formula & symmetry & theory & result \\
\hline
triclinic C$_{11}$H$_{13}$N$_{5}$ & P$\bar{1}$ & r2SCAN+rVV10 shifted to the HSE06 gap & refractive index at 589 nm at 39° to the c axis 1.53; RI (λ = 589 nm, close to the ac-plane normal) 1.67; refractive index at 589 nm for light polarized at 45° to a 1.96 \\
tetragonal ordered LaPd$_{2}$Sb$_{0.5}$P$_{1.5}$ & P$\bar{4}$m2 & r2SCAN & cell volume per atom 19.3 Å3/atom \\